DFT results

At the PET-OMat-S (machine-learned potential) level, the (0001) surface of AuAg2 (P-3m1, no. 164) (14.5 Å film) shows a surface energy of 0.78 J/m².
According to PBE, a (110)-oriented slab of ScRu (about 9 Å thick, with Al for the outermost Sc) has a density of states within about 0.2 eV of the Fermi level of 1.044 states/eV per atom.